Computed values

Task: estimate the DFT-PBE result for CdMnSeTe [R3m] (remark: not the ground state).
Answer: calculated band gap E_g 0.6 eV

Q: What does DFT-PBEsol give for ordered CuI0.5Cl0.5 [P-4m2]?
A: The mass density is 5.392 g/cm^3, the ⟨d_NN⟩ is 2.390 Å, the average bond length from I to its 4 closest atoms is 2.547 Å and the average bond length from Cl to its 4 closest atoms is 2.338 Å.

Task: estimate the DFT-PBEsol result for Ca2TiSnO6 [P4/mmm].
Answer: enthalpy of formation -2.7 eV per atom

Q: What does DFT-PBE give for an ordered MgSn0.5Si0.5N2(100) slab [I-4] (4.7 Å slab)?
A: The EA is 3.7 eV.